{"formula": "LaPdCu4", "sg": "R3m", "xc": "GGA-PBEsol", "remark": "doubtful", "DOS within ~0.4 eV of EF [states/eV per atom]": 0.441}